DFT results

## Sc4H11F [#8], neutral H vacancy (V_H) (site 7 of 11), 32-atom simulation cell, with respect to the elemental phases
r2SCAN+D3(BJ) results
remark: doubtful: a label or description may not fit the structure that was computed
energy of formation: 0.36 eV

## GaAu2CaGe(100) slab [#129], 4.3 Å slab
DFT-HSE06 results
remark: doubtful
density of states within about 0.2 eV of the Fermi energy: 0.296 states/eV per atom

## calcium carbonate (CaCO3) [#2]
DD-r2SCANH results
calculated largest eigenvalue gap in the neighborhood of the Fermi level: 9.285 eV
calculated gap between the highest occupied and lowest unoccupied levels: 9.285 eV

## V2Mo2S5Te3 [#156], substitutional I impurity at the Te site (I_Te) (site 1 of 3), substituted fraction x = 1/9
r2SCAN+rVV10 results
lattice parameter a: 3.327 Å
cell parameter along the c axis: 25.66 Å
average distance from the dopant site to its 3 nearest neighbors: 2.744 Å
change in average atomic volume: -0.171 %